DFT results

(0 0 1)-oriented scheelite-type bismuth(III) arsenate surface, terminated by 2 O over BiAs by r2SCAN => outer atoms move out from slab middle (O) -0.06 Å
(10-10)-oriented La3FeInS7 surface (space group No. 173), terminated by S over S and La by r2SCAN => outer atoms move out from slab middle (S) -0.33 Å